Computed values

We ran rev-vdW-DF2 on the band of the antisymmetric C-H stretch of CH3 bonded to N (the higher in wavenumber of 2 such; one mode per cell) at the reacting site after the step O-Hf(C5H5)(NMe2)2* → O-HfH(C5H5)(NMe2)* + MeN=CH2 (earlier: HfCp(NMe2)3 binds at O-H and loses NMe2 as HNMe2) on hydroxylated α-cristobalite SiO<sub>2</sub>(101) (single silanols, 4.9 OH/nm²) (computational cell 1.6 nm² in area) (remark: not checked against measurements; the product may have lower forms) and found that its infrared intensity (per cell, field normal to the surface) is 9.2 km/mol.
When the band of the rock of CH3 bonded to N (mixed with the rock of CH3 bonded to C; the lower in wavenumber of 2 such; 2 modes per cell) at the reacting site after the step Si-H* + Hf(NEtMe)4 → Si-NEtMe* + HfH(NEtMe)3 on H-saturated Si(100)-2×1 (two H per dimer, one on each Si) (computational cell 1.2 nm² in area) is calculated with DFT (PBEsol) (remark: not checked against measurements; the product may have lower forms), the infrared intensity (per cell, field normal to the surface) is 1.5 km/mol.